transition-state theory on r2SCAN+rVV10 (no better than guessing on published processes) predicts that the initial uptake of HfCl4 after the inhibitor 1,2,4-triazole (100 Pa; a full layer wherever it stays) on bare W(110) versus amorphous Si3N4 with 4.3 NH2 and 4.3 NH per nm² (precursor at 10 Pa) (remark: this method missed its lab check on sticking probabilities; first steps on ideal surfaces, not a film's selectivity; one patch of a glass that a learned potential made; the slab has a lower form; this approach missed its lab check on selectivity; uptake on Si3N4 may be too high; uptake on W(110) may be too high) has an orders of magnitude by which uptake on W(110) is faster than on Si3N4 at 150 °C of 0.0 and an orders of magnitude by which uptake on W(110) is faster than on Si3N4 at 250 °C of 0.0.